Simulation summary

formula, symmetry, system, method, remark, result
polar orthorhombic (Pca21) HfO2 with Al on 6.25% of the cation sites and Nb on 6.25% of the cation sites, -, "clamped to the polar phase's (001) plane at -2% biaxial strain, in its own lowest orientation, one quasi-random Hf28Al2Nb2O64 cell", r²SCAN, not checked against measurements, relative energy (polar Pca2_1 film = 0) -10.0 meV per formula unit
Ti_Ga-doped α-Ga2O3 (R-3c) at 3.12% Ga-site occupancy (1.3×10^21 cm^-3), -, "q = 0 dopants in a periodic supercell, undoped-host r2SCAN lattice parameters, 1 site symmetry, scalar-relativistic", TASK on r2SCAN geometries, "not checked against measurements; another form is close in energy, and other methods may prefer it", mean energy of the lowest Ti d resonance in the majority spin channel of the conduction band relative to the VBM 5.25 eV; bottom edge of the lowest Ti d level (majority spin) in the CB relative to the VBM 5.17 eV; E_top − E_VBM of the lowest majority-spin Ti d resonance in the conduction band 5.39 eV; occupancy of the lowest majority-spin Ti d level in the conduction band 0.0 %; titanium share of the lowest majority-spin Ti d band in the conduction band 86 %
c(4×4)β reconstruction of clean GaAs(001), -, "reaction Te(C2H5)2(g) → TeC2H5* + C2H5* (dissociative adsorption) at the two atoms of one dimer (bare As and bare As), site: central dimer of a block, cell area: 1.28 nm²", r2SCAN+rVV10, not checked against measurements, "ΔE_ads before reaction (negative if bound) -0.69 eV; energy of reaction, from isolated reactants to product -0.19 eV"
bilayer of GaSe-type GaInS2 (S-Ga-In-S from the bottom) on GaSe-type GaInS2 (S-In-Ga-S from the bottom) in AbbA CbbC stacking, -, "sites labeled bottom to top, uppercase for anions and lowercase for cations", r2SCAN+rVV10, not checked against measurements, "E_VBM relative to the top-surface vacuum level, at k = Γ + 0.14(K − Γ) -6.527 eV; layer-projected weight of the valence band maximum (VBM) on layer 1 from the bottom 50 %; layer-projected weight of the valence band maximum (VBM) on layer 2 from the bottom 50 %; E_CBM at Γ w.r.t. the vacuum above the top surface -4.552 eV; layer-projected weight of the conduction band minimum (CBM) on layer 1 from the bottom 50 %; layer-projected weight of the conduction band minimum (CBM) on layer 2 from the bottom 50 %"
Mg/Ge co-substituted wurtzite AlN with cation-site fractions of 8.33% Mg and 8.33% Ge, -, "cell relaxed to zero stress, single Al40Mg4Ge4N48 SQS, all units switched together via the layered hexagonal phase", LDA, not checked against measurements, "polarization reversal barrier 195.4 meV per formula unit; energy offset of the reversed-polarization state from the starting state, without dopant migration 2.2 meV per formula unit; spontaneous polarization Ps (half the switched charge along c) 135.1 μC/cm²"
"hydroxylated α-cristobalite SiO2(101) (single silanols, 4.9 OH/nm²)", -, "C atom (in C10H16, which has no bond to the surface; bonded to 3 C; one of 4 alike) of reacted Sr(C5Me5)2 (split into C10H15Sr (on O) and C10H16 (with H from the slab, with no bond to the surface)), at a coverage of 0.61/nm²", PBEsol ΔSCF on r2SCAN+rVV10 geometries, "its lab check passed, but had no case like this; other products may be lower", "C 1s core ionization energy (relative to the vacuum level of the surface with no adsorbate, calibrated using one experimental peak) 289.67 eV"
(-111)-oriented monoclinic HfO2 after surface hydroxylation (2.3 × 10¹⁴ terminal and 2.3 × 10¹⁴ bridging OH groups/cm²), -, "Cl atom (bonded to Al, and to Hf of the surface) of intact adsorbed AlMeCl2, at a coverage of 0.76/nm²", PBEsol ΔSCF on r2SCAN+rVV10 geometries, not checked against measurements; a bond of the surface opens, core-level Cl 2p3/2 binding-energy shift (relative to Cl bonded to Al in gaseous AlMeCl2) -2.15 eV
reaction Co(tmeda)Cl2(g) + 3 SiH3N(CH3)2(g) → CoSi2(s) + tmeda(g) + 3 HN(CH3)2(g) + SiCl2(g) + 3 H2(g), -, tmeda: tetramethylethylenediamine, r2SCAN+rVV10//rev-vdW-DF2, "this method missed its lab check, putting depositions too far uphill", ZPE-uncorrected reaction energy (electronic energies only) 0.72 eV; reaction free energy at 200 °C with each gas at 1 bar -1.62 eV; reaction free energy at 300 °C with each gas at 1 bar -2.10 eV; reaction free energy at 400 °C with each gas at 1 bar -2.57 eV
polar orthorhombic (Pca21) HfO2 with Sc on 12.5% of the cation sites and W on 6.25% of the cation sites, -, "0 GPa, Hf26Sc4W2O64 quasirandom supercell, single configuration", r2SCAN+rVV10, -, "average dynamical charge of Sc, Born (transverse) 4.05 e; average dynamical charge of Hf, Born (transverse) 5.23 e; average dynamical charge of W, Born (transverse) 6.63 e; average dynamical charge of O, Born (transverse) -2.59 e"
diamond cubic Si, Fd-3m, "Bi on Si's site next to interstitial N, net spin 1 μB at charge +1 and 0 μB at charge 0", HSE06 + one-dimensional multiphonon theory, "from an extrapolated curve; such values missed their lab check badly, and real capture can be far faster", "direct nonradiative multiphonon hole capture cross section at T = 300 K, initial charge state 0 1.7e-14 cm²; direct nonradiative multiphonon hole capture cross section at T = 150 K, initial charge state 0 2.9e-14 cm²; direct nonradiative multiphonon hole capture cross section at T = 450 K, initial charge state 0 1.1e-14 cm²; hole capture coefficient Cp at 300 K by direct multiphonon capture, initial charge state 0 2.6e-07 cm³/s; activation energy of the hole capture cross section near 300 K for charge state 0 -0.02 eV"
wurtzite AlN, #186, "complex of yttrium substituting for aluminum and hafnium substituting for aluminum, charge +1, atom: N with 2 Al at 1.88 Å, 1 Hf at 2.02 Å and 1 Y at 2.19 Å, 2.0 Å from the defect", PBEsol ΔSCF on r2SCAN geometries, such values missed their lab check, N 1s core-level shift relative to the perfect crystal 0.34 eV
"hydroxylated monoclinic ZrO2(-111), with 2.3 terminal OH, 2.3 bridging OH and 2.3 H2O per nm²", -, "reaction O-H* + ZrCp(NMe2)3 → O-Zr(C5H5)(NMe2)2* + HNMe2 (first ligand exchange), 1.33 nm² cell", transition-state theory on r2SCAN+rVV10, this method missed its lab check on barriers; a lower path may exist, log10 of the rate constant in s⁻¹ from the adsorbed state at 100 °C 10.5; log10 of the rate constant in s⁻¹ from the adsorbed state at 200 °C 11.1; log10 of the rate constant in s⁻¹ from the adsorbed state at 300 °C 11.6; log10 of the rate constant in s⁻¹ from the adsorbed state at 400 °C 11.8
reaction Hf(CH3)2Cp2(g) + 4 SiH3Cl(g) → HfSi(s) + 2 SiCl2(g) + 6 C2H4(g) + SiH4(g), -, -, r2SCAN+rVV10//rev-vdW-DF2, "this method missed its lab check, putting depositions too far uphill", ZPE-uncorrected reaction energy (electronic energies only) 4.88 eV; reaction free energy at 200 °C with each gas at 1 bar 2.05 eV; reaction free energy at 300 °C with each gas at 1 bar 1.40 eV; reaction free energy at 400 °C with each gas at 1 bar 0.78 eV
H3PO4-assisted hydrolysis of the Si–H bond of the silicon cluster model Si(SiH3)(OH)2-H in aqueous solution, -, "with 3 extra explicit water molecules and 1 M etchant, via an associative route", ωB97M-V/C-PCM//B3LYP-D4, this method missed its lab check; the change with temperature is unreliable, log10(k_Eyring/s⁻¹) per bond at 80 °C with 1 mol/L etchant -2.4; log10(k_Eyring/s⁻¹) per bond at 160 °C with 1 mol/L etchant -1.5
perovskite SrTiO3 supercell of 8 formula units with 2 Ti replaced by Er and 1 O removed, -, "most favorable arrangement found, cell and ions relaxed, space group P1, referred to pseudo-cubic axes a ≤ b ≤ c", PBEsol on r2SCAN+rVV10 geometries, this method missed its lab check, aa component of the electronic dielectric tensor 4.95; ε^∞_bb 5.06; optical dielectric constant along the c axis 4.79
GaAlAs2 (P-4m2) doped with silicon to 6.8×10²⁰ cm⁻³ (6.25% of the gallium sites), -, "ordered alloy, periodically repeated neutral dopants, lattice constants fixed at the undoped r2SCAN values, no SOC", r²SCAN, the same calculation in HSE06 missed its lab check; the band is ill-defined at some k-points; the sampled k-points may miss some valleys, εF − εv 1.829 eV; shift of the absorption edge to higher energy 0.314 eV; electron optical effective mass 0.341 m₀; intraband plasma frequency 1.66 eV
pristine (110) surface of rutile TiO2, -, "ordered monolayer of the amine C4H11N (R-NH2 → RNH2*, R = butyl), 2.61 × 10¹⁴ molecules/cm², 1 per cell", rev-vdW-DF2, this kind of calculation missed its lab check; sensitive to the slab's thickness, "height of the monolayer's topmost atom above that of the uncoated surface, excluding hydrogen atoms 3.1 Å"
shorted thin-film capacitor of wurtzite-structured ZnO(0001) with Ti-terminated TiC(111) as top and bottom electrodes, -, "single-domain film of 8 cation layers, rocksalt TiC strained to the film lattice", r2SCAN+rVV10, "not checked against measurements; the electrode is strained by up to 5.7%; an interface reacted; a band edge is near the Fermi level in r2SCAN+rVV10, so carriers may spill into the film", out-of-plane polarisation at the film centre normalised to the bulk value 106 %
TiN, #225, "freestanding 0.63-nm-diameter nanowire oriented along the [111] direction, Ti12N12 per period, 24 atoms in total", PBEsol on rescaled r2SCAN geometries, -, "largest atomic moment, m_max 0.31 μB; lowest signed atom-resolved magnetic moment (positive along the largest moment) -0.18 μB; summed site magnetic moments Σm_i per 24-atom cell 0.45 μB"
β-Si3N4(0001) with 6.0 Si-H and 6.0 NH per nm², -, "one impact of a neutral 50 eV Ar atom, incident along the normal, on a line that passes 0.10 Å from H 0.6 Å above the top and 0.53 Å from N 0.2 Å below the top, slab at 0 K, depths below the host's highest atom, negative above it", r2SCAN molecular dynamics, "one trajectory, not a mean", rise in potential energy 24.1 fs into the simulation 16.87 eV; rise in potential energy 31.8 fs into the simulation 18.93 eV; rise in potential energy 97.2 fs into the simulation 28.02 eV; rise in potential energy 151.9 fs into the simulation 21.81 eV; rise in potential energy 185.1 fs into the simulation 20.81 eV; rise in potential energy 232.1 fs into the simulation 18.93 eV
W, #229, "indium as a solute on the (110) face, non-reconstructed (5 4 -1) slab, steps ∥ [1-11], 11.6 Å terraces, 8.2 Å of step per In atom, E = 0 for In occupying a first-layer W lattice site at the terrace center", r2SCAN+rVV10 on rescaled PBEsol geometries, not checked against measurements, substitutional site energy at a step-edge W position -0.28 eV; substitutional site energy at a surface-layer W position at the step bottom 1.55 eV; relative energy of the step-bound adatom configuration (additional W atom taken at the bulk energy per atom) -0.36 eV; relative energy of the adatom-on-terrace configuration (additional W atom taken at the bulk energy per atom) 0.42 eV
Zn-site-doped ZnSe (F-43m) with 6.9×10²⁰ Li atoms per cm³ (3.12% of that sublattice), -, "periodic dopants in charge state q = 0, undoped lattice parameters from r2SCAN, w/o SOC", LAK on r2SCAN geometries, the same calculation in HSE06 missed its lab check, Burstein–Moss shift of the undoped host at the same hole concentration in the rigid-band approximation 0.270 eV; rigid-band optical mass of the undoped host at the same hole density 0.718 m₀; bare plasma frequency ωp of the pristine host under rigid-band p-type doping to the same carrier density 1.15 eV
bare InAs (110) substrate, -, "C atom (in C6H18HfN3; bonded to 3 H and N; one of 6 alike) of the adsorbed product of the step Hf(NMe2)4 → Hf(NMe2)3* + NMe2*, at a coverage of 0.64/nm²", r2SCAN ΔSCF on r2SCAN+rVV10 geometries, "its lab check passed, but had no case like this; the product may have lower forms", "C 1s core ionization energy (relative to the vacuum level of the surface with no adsorbate, calibrated using one experimental peak) 290.38 eV"
HfF4(100), -, "reaction Hf(tfac)2* + F* + Htfac(g) → Hf(tfac)3* + HF(g) (tfac = trifluoroacetylacetonate) at a top Hf atom (originally bonded to 6 F), 1.52 nm² cell", r2SCAN+rVV10, not checked against measurements; a state may be metastable; crowded by its periodic images, reaction energy of the ligand uptake step -0.08 eV
an O dangling bond (backed by two Hf) with added H near the interface of amorphous HfO2 on monolayer WS2, -, 1.5 Å into the amorphous HfO2 from interface 2, r2SCAN+rVV10, one site in one model; a lower structure may be missing; not checked against measurements, "passivation ΔE referenced to molecular H2, midgap Fermi level of single-layer WS2, negative if exothermic -1.61 eV"
TiC, Fm-3m, "V on Ti's site, rich limits set by the pure elements or spontaneous vacancies, ignoring other compounds", r²SCAN, not checked against measurements, "solution energy of V under Ti-rich conditions, relative to bulk V -0.52 eV; solution energy of V under C-rich conditions, relative to bulk V -1.32 eV"
the gas-phase protolysis SiBr(OH)3 + H2O → Si(OH)4 + HBr, -, -, transition-state theory with Eckart tunneling on ωB97M-V//ωB97X-D3(BJ), this method missed its lab check on rates, base-10 logarithm of the high-pressure-limit probability of reaction per collision at 100 °C -11.8; base-10 logarithm of the high-pressure-limit probability of reaction per collision at 200 °C -10.4; base-10 logarithm of the high-pressure-limit probability of reaction per collision at 300 °C -9.5; base-10 logarithm of the high-pressure-limit probability of reaction per collision at 400 °C -8.8
amorphous 2:1:3 indium-gallium-zinc oxide, -, "In atom (with a share of the trapped electrons; neighbours O at 2.07, 2.11, 2.21 and 2.64 Å; nearest metal In at 2.74 Å; 3.52 Å from the defect) at interstitial H (charge -1; as a hydroxyl; nearest metals Zn at 2.4 Å, Zn at 2.5 Å, Ga at 2.5 Å, In at 2.8 Å and Ga at 3.0 Å)", HSE06 ΔSCF on r2SCAN geometries, "not checked against measurements; a learned potential made the glass; metals trap two of the electrons, and in HSE06 such forms are almost never as stable as charge +1; includes a lasting rearrangement of the glass; without the cell's charged background, about 0.2 eV higher per unit of positive charge", XPS chemical shift ΔEb of the In 3d level relative to its mean in the defect-free film -0.14 eV
wurtzite GaN, P63mc, "Sc on Ga's site next to interstitial H, charge +1", r²SCAN, -, Bader charge of one N atom 0.6 Å from the defect center -1.63 e; mean QTAIM charge q(Ga) of 3 atoms 2.2 Å from the centre of the defect 1.60 e; mean QTAIM charge q(N) of 3 atoms 3.0 Å from the centre of the defect -1.66 e; Bader charge of one N atom 3.1 Å from the defect center -1.62 e; mean QTAIM charge q(N) of 3 atoms 3.2 Å from the centre of the defect -1.61 e; mean QTAIM charge q(N) of 2 atoms 3.3 Å from the centre of the defect -1.61 e
vacant oxygen site near the boundary between amorphous SiO2 and the (-201) face of β-phase Ga2O3, -, "interface 1, depth 3.0 Å into a-SiO2, 2 silicon neighbors", TASK, one site in one model; not converged with the cell's size; the same calculation in HSE06 missed its lab check, effective correlation energy U_eff at charge state +1 -2.78 eV
gaseous GaCl3(C2H4), -, name: trichloro(ethylene)gallium, binary-encounter-Bethe (BEB) theory on G0W0 levels//ωB97X-D3(BJ), not checked against measurements, "k_ion (Maxwellian electrons, kBT = 2 eV) 3.1e-16 m³/s; k_ion (Maxwellian electrons, kBT = 3 eV) 3.1e-15 m³/s; k_ion (Maxwellian electrons, kBT = 5 eV) 2.3e-14 m³/s; k_ion (Maxwellian electrons, kBT = 10 eV) 1.2e-13 m³/s"
Al3Hf, #139, "freestanding 0.47 nm thick membrane with (112) surface orientation, made, D022-type, 2 atomic planes", r²SCAN, not checked against measurements, energy per atom relative to the bulk crystal at 0 K 0.644 eV atom⁻¹; effective surface energy γ_eff at 0 K (excess energy per nominal area) 1.43 J m⁻²